Computed values

crystal, symmetry, case, method, remark, result
cubic V2MoCr, F-43m, (001) plane strained biaxially by -1.5%, PET-OMat-S (machine-learned potential), without LO-TO splitting, top zone-centre optical mode 313 cm⁻¹
cubic PtPd6Cu, Fm-3m, -, GGA-PBEsol, -, atomic volume 14.3 A^3/atom